Crystal & Symmetry & Theory & Result \\
\hline
orthorhombic Bi₃TlO₄I₂ & #38 & r2SCAN & Tl 6s orbital occupancy per atom 1.9; normalized first moment of the occupied Tl 6s projected density of states about the VBM -3.14 eV; Tl 6p orbital occupancy per atom 0.8; normalized first moment of the occupied Tl 6p projected density of states about the VBM -2.94 eV; Bi 6s orbital occupancy per atom 1.8; normalized first moment of the occupied Bi 6s projected density of states about the VBM -9.08 eV \\
tetragonal GaPd₁₄Cr & #123 & r2SCAN & Drude plasma energy ħΩ_p 4.38 eV; Fermi velocity v_F (rms) 2.96 ×10⁵ m/s; bulk resistivity × electron mean free path 9.02 ×10⁻¹⁶ Ω m²; lowest Drude plasma frequency 3.97 eV; Drude plasma energy (maximum over directions) 4.56 eV; product of resistivity and electron mean free path along the most favourable axis 8.44 ×10⁻¹⁶ Ω m² \\
NbV2Si & Cmcm & r2SCAN & ⟨q_Bader⟩(Nb) 0.58 e; ⟨q_Bader⟩(V) 0.52 e; ⟨q_Bader⟩(Si) -1.62 e \\
tetragonal Al₈Zn & #139 & r2SCAN & ⟨q_Bader⟩(Zn) -0.61 e; ⟨q_Bader⟩(Al) 0.08 e \\